B8SbAs7 [F-43m, No. 216] was studied in r2SCAN meta-GGA, where its shear modulus of elasticity equals 128 GPa and its elastic modulus (E) equals 291 GPa. Within r2SCAN meta-GGA, AgCaAsO4 [Cmcm, No. 63] is found to have a shear modulus of elasticity of 38 GPa and an elastic modulus (E) of 101 GPa. V2Si4O13 [C2] was studied in r2SCAN+U, where its shear modulus of elasticity equals 25 GPa and its elastic modulus (E) equals 59 GPa. Sn2MgLi2Se4 [R3m, No. 160] was studied in r2SCAN+rVV10, where its shear modulus of elasticity equals 27 GPa and its elastic modulus (E) equals 70 GPa. Y2Ir3Al9 [Cmcm] was studied in r2SCAN meta-GGA, where its shear modulus of elasticity equals 91 GPa and its elastic modulus (E) equals 226 GPa. AgNb2Se4 [R-3m] was studied in r2SCAN+rVV10, where its shear modulus of elasticity equals 23 GPa and its elastic modulus (E) equals 61 GPa. KZr6C4Te4 [P2/m] was studied in r2SCAN+rVV10, where its shear modulus of elasticity equals 34 GPa and its elastic modulus (E) equals 88 GPa. Cu2S3 [C2, No. 5] was studied in r2SCAN+rVV10, where its shear modulus of elasticity equals 34 GPa and its elastic modulus (E) equals 90 GPa. Within r2SCAN meta-GGA, Ga4Ag4HfSc7 [P-43m, No. 215] is found to have a shear modulus of elasticity of 41 GPa and an elastic modulus (E) of 107 GPa. Within r2SCAN meta-GGA, AlBiTeO6 [P-31c, No. 163] is found to have a shear modulus of elasticity of 78 GPa and an elastic modulus (E) of 200 GPa. Th2N [P-3m1, No. 164] was studied in r2SCAN meta-GGA, where its shear modulus of elasticity equals 55 GPa and its elastic modulus (E) equals 138 GPa. Within r2SCAN+rVV10, B2S2O9 [C2, No. 5] is found to have a shear modulus of elasticity of 42 GPa and an elastic modulus (E) of 94 GPa. Zn2CuNi2Si [P4/mmm, No. 123] was studied in DFT (PBEsol), where its shear modulus of elasticity equals 46 GPa and its elastic modulus (E) equals 127 GPa. Within r2SCAN meta-GGA, Hf2V2Si3 [P21/c] is found to have a shear modulus of elasticity of 118 GPa and an elastic modulus (E) of 289 GPa. Within r2SCAN+rVV10, Bi2PbSr [P4/mmm, No. 123] is found to have a shear modulus of elasticity of 11 GPa and an elastic modulus (E) of 31 GPa. Within r2SCAN+rVV10, Mo2TiZrO10 [P-1, No. 2] is found to have a shear modulus of elasticity of 45 GPa and an elastic modulus (E) of 112 GPa. Ni2SnSb [Pmmn] was studied in r2SCAN+rVV10, where its shear modulus of elasticity equals 62 GPa and its elastic modulus (E) equals 161 GPa. MoCuN2 [P-6m2, No. 187] was studied in r2SCAN meta-GGA, where its shear modulus of elasticity equals 66 GPa and its elastic modulus (E) equals 181 GPa. Within r2SCAN meta-GGA, CuYBaSe3 [P2_1/m, No. 11] is found to have a shear modulus of elasticity of 28 GPa and an elastic modulus (E) of 70 GPa. ScBaSi [P4/nmm, No. 129] was studied in r2SCAN+rVV10, where its shear modulus of elasticity equals 19 GPa and its elastic modulus (E) equals 50 GPa. V3GdO6 [C2/m, No. 12] was studied in r2SCAN meta-GGA, where its shear modulus of elasticity equals 74 GPa and its elastic modulus (E) equals 189 GPa. NiPd2Si6 [P-3m1] was studied in r2SCAN meta-GGA, where its shear modulus of elasticity equals 17 GPa and its elastic modulus (E) equals 48 GPa. Within r2SCAN meta-GGA, GaZnRbSb2O8 [P4_2/m, No. 84] is found to have a shear modulus of elasticity of 49 GPa and an elastic modulus (E) of 130 GPa. ZnCdPBr [Pna2_1, No. 33] was studied in r2SCAN meta-GGA, where its shear modulus of elasticity equals 14 GPa and its elastic modulus (E) equals 36 GPa.